PBEsol+U+V predicts that layered lithium chromite has a d-projected weight at the valence-band maximum (VBM) within PBEsol+U+V of 24 %, an average U value from linear response theory of 6.19 eV and an average metal–ligand intersite Hubbard V from linear response of 0.93 eV.

PBEsol+U+V gives O3-type sodium chromium oxide a d-projected weight at the valence-band maximum (VBM) within PBEsol+U+V of 19 %, an average U value from linear response theory of 6.27 eV and an average metal–ligand intersite Hubbard V from linear response of 0.95 eV.

PBEsol+U+V predicts that alpha-manganese sulphate has a d-projected weight at the valence-band maximum (VBM) within PBEsol+U+V of 10 %, an average U value from linear response theory of 6.75 eV and an average metal–ligand intersite Hubbard V from linear response of 1.12 eV.

PBEsol+U+V gives chromium oxide hydroxide (CrO(OH)) (#160) a d-projected weight at the valence-band maximum (VBM) within PBEsol+U+V of 23 %, an average U value from linear response theory of 6.39 eV and an average metal–ligand intersite Hubbard V from linear response of 0.96 eV.